Computed values

bare Ru(0001), reaction RuO4 → RuO3* + O* at a full inhibitor layer of hexanethiol (bound by HexSH → C6H13S* + ½ H2; 5.7 per nm²), less one molecule per cell,, 1.57 nm² cell, gas at 10 Pa by transition-state theory on rev-vdW-DF2//r²SCAN+rVV10 (remark: not checked against measurements; an unconfirmed saddle; its electronic state is in doubt; with estimated vibrations) -> decadic logarithm of the rate coefficient in s⁻¹ for reaction out of the adsorbed state at 250 °C 12.3
methyl-terminated amorphous SiO2 with residual OH (2.8 Si-CH3 and 1.4 OH per nm²), a model of SiOCH, reaction O-[C3H9Si]* + Ru(acac)2(CO)2 → O-Ru(acac)(CO)2* + [C3H9Si]acac (Ru(acac)2(CO)2 = bis(acetylacetonato)dicarbonylruthenium) at a full inhibitor layer of (dimethylamino)trimethylsilane (bound by SiMe3(NMe2) + H* → SiC3H9* + C2H7N; 0.7 per nm²), supercell area 1.45 nm², p_gas = 10 Pa by transition-state theory on HSE06-D3(BJ)//r²SCAN+rVV10 (remark: not checked against measurements; one patch of a glass that a learned potential made; the slab may have a lower form; with estimated vibrations) -> decadic logarithm of the rate coefficient in s⁻¹ for reaction out of the adsorbed state at 250 °C -23.2
bare W(110), reaction MoCp2H2 → MoH(C5H5)2* + H* (MoCp2H2 = bis(cyclopentadienyl)dihydridomolybdenum) at a full inhibitor layer of bis(dimethylamino)dimethylsilane (bound by SiMe2(NMe2)2 → SiC4H12N* + C2H6N*; 1.3 per nm²), 1.48 nm² cell, gas at 10 Pa by transition-state theory on rev-vdW-DF2//r²SCAN+rVV10 (remark: not checked against measurements; from a constrained structure, not a true saddle; the inhibitors move aside, over an unknown barrier; the top may be a constrained point on the way into the layer; with estimated vibrations) -> decadic logarithm of the rate coefficient in s⁻¹ for reaction out of the adsorbed state at 250 °C -7.5
a-Al2O3 (7.2 OH/nm²), reaction O-H* + MoO2Cl2 → O-MoO2Cl* + HCl at a full inhibitor layer of butyltrihydroxysilane (bound by Si(nBu)(OH)3 + OH* → SiC4H11O3* + H2O; 3.6 per nm²), supercell area 1.11 nm², p_gas = 10 Pa by transition-state theory on rev-vdW-DF2//r²SCAN+rVV10 (remark: not checked against measurements; from a constrained structure, not a true saddle; one patch of a glass that a learned potential made; the slab has a lower form; with estimated vibrations) -> decadic logarithm of the rate coefficient in s⁻¹ for reaction out of the adsorbed state at 400 °C 5.2
amorphous HfO2 with 6.7 OH per nm², reaction Ru(tmm)(CO)3 → Ru(tmm)(CO)2* + CO (Ru(tmm)(CO)3 = tricarbonyl(trimethylenemethane)ruthenium) at a full inhibitor layer of butylphosphonic acid (bound by BuPO3H2 + OH* → PC4H10O3* + H2O; 3.3 per nm²), less one molecule per cell,, 1.19 nm² cell, gas at 10 Pa by transition-state theory on HSE06-D3(BJ)//r²SCAN+rVV10 (remark: not checked against measurements; an unconfirmed saddle; one patch of a glass that a learned potential made; with estimated vibrations) -> decadic logarithm of the rate coefficient in s⁻¹ for reaction out of the adsorbed state at 250 °C -8.7
amorphous Si3N4 with surface densities of 4.3 NH2 and 4.3 NH per nm², reaction RuO4 → RuO4* (in which the surface's Si-N bond parts) at a full inhibitor layer of octylphosphonic acid (bound by OctPO3H2 + NH2* → PC8H18O3* + NH3; 4.3 per nm²), supercell area 1.16 nm², p_gas = 10 Pa by transition-state theory on rev-vdW-DF2//r²SCAN+rVV10 (remark: not checked against measurements; from a constrained structure, not a true saddle; its edge-sharing tetrahedra may be unusually reactive; one patch of a glass that a learned potential made; the slab has a lower form; with estimated vibrations) -> decadic logarithm of the rate coefficient in s⁻¹ for reaction out of the adsorbed state at 250 °C -39.5
Cu(111) (clean surface), reaction Zr(NMe2)4 → Zr(NMe2)3* + NMe2* (Zr(NMe2)4 = tetrakis(dimethylamido)zirconium) at a full inhibitor layer of acetic acid (bound by AcOH → C2H3O2* + ½ H2; 6.7 per nm²), less one molecule per cell,, supercell area 1.48 nm², p_gas = 10 Pa by transition-state theory on optB88-vdW//r²SCAN+rVV10 (remark: not checked against measurements; a higher saddle may lie on the way; the inhibitors move aside, over an unknown barrier; the top may be a constrained point on the way into the layer; with estimated vibrations) -> decadic logarithm of the rate coefficient in s⁻¹ for reaction out of the adsorbed state at 250 °C 7.9